Computed values

## fluorinated rutile SnO₂(110) surface with F coverage of 9.3 nm⁻², reaction Sn* + 4 F* + 4 Zn(C2H5)2(g) → Sn vacancy + Sn(C2H5)4(g) + 4 ZnF(C2H5)(g) at a top Sn atom (originally bonded to 5 O and 1 F), 1.29 nm² cell
ωB97M-V//r2SCAN+rVV10 results
remark: r2SCAN+rVV10 missed its lab check on which materials etch; sensitive to the slab's thickness
ΔE_rxn per atom removed (overall reaction): 4.03 eV